DFT results

## Ag3In (space group Pmmn), (001) surface, 10.2 Å film
r2SCAN results
mean NN distance: 2.894 Å
film thickness measured between the outermost atomic centers: 8.427 Å
minimum atomic pair distance r_min: 2.880 Å

## La7Bi2SbN2 (space group I4/mmm)
r2SCAN results
a: 5.051 Å
unit-cell edge length c: 26.97 Å

## Ir4Ni (space group I4/m, no. 87)
PET-OMat-S (machine-learned potential) results
lowest optical phonon frequency at Γ (imaginary shown as negative): 130.3 cm-1

## As4MoV (space group Cm, no. 8), (010) face, film thickness 4.9 Å
LDA results
near-Fermi-level density of states (DOS, window half-width ≈ 0.2 eV): 0.709 states/eV per atom

## PtN2 (space group Pa-3)
MN15 results
calculated width of the largest electronic gap close to EF: 4.211 eV
calculated energy separation between the highest filled and lowest empty states: 4.211 eV

## Ag2Hf5Ta (space group P-4m2, no. 115)
PET-OMAD-S (machine-learned potential) results
Voigt–Reuss–Hill shear modulus: 48.80 GPa
isotropic Young's modulus in the Voigt–Reuss–Hill (VRH) scheme: 129.1 GPa
largest normal-mode wavenumber at the simulation cell's Brillouin-zone center: 195.4 cm-1
E_mix (ref. Ta3Ag and Hf3Ag, both Pm-3n): 10.64 meV per atom
Poisson's ratio (Voigt–Reuss–Hill average): 0.323
polycrystalline P-wave velocity: 3.690 km s⁻¹

## Au4Pt (space group I4/m, no. 87), neutral gold-on-platinum antisite (AuPt), Pt-rich limit, 30-atom supercell
HSE06 results
remark: doubtful: it includes the strain energy of another functional's geometry
ΔEf: -0.1 eV

## Ni2TeY2 (space group P-6m2, no. 187), (11-20) face, film thickness 8.0 Å
LDA results
work function φ: 3.9 eV

## BaSr3Mg4Ag4 (space group Amm2)
r2SCAN results
enthalpy of formation: -0.2 eV/atom

## AlCr (space group Fd-3m, no. 227), neutral chromium-on-aluminum antisite (CrAl), Cr-rich limit, 32-atom supercell
MS0 results
remark: doubtful
ΔEf: -0.2 eV

## P3SSe4Y8 (space group R-3m, no. 166), neutral selenium self-interstitial (Se_i), 32-atom simulation cell
HSE06 results
near-Fermi-level density of states (DOS, window half-width ≈ 0.4 eV): 0.275 states/eV per atom

## Co2Fe3Ni (space group P3m1, no. 156), (11-20) face, film thickness 6.1 Å
HSE06 results
remark: not the ground state
work function φ: 3.8 eV

## Ag2In2SeTe3 (space group C2, no. 5)
r2SCAN results
enthalpy of formation: -0.4 eV/atom

## Ge3Mo2Si3W (space group Cm, no. 8), neutral germanium vacancy (VGe) (next to 3 Mo, 5 Si and 2 W), 27-atom simulation cell, with respect to the elemental phases
MACE-MPA-0 (machine-learned potential) results
ΔEf: 1.6 eV

## CsLiCu2Br4 (space group I222), neutral Cu vacancy, 32-atom cell, from the pure elements
HSE06 results
remark: doubtful: it includes the strain energy of another functional's geometry
ΔEf: 0.7 eV

## Cu3Ni (space group Pmmn, no. 59), (001) face, film thickness 12.9 Å
r2SCAN results
surface energy σ: 1.7 J/m^2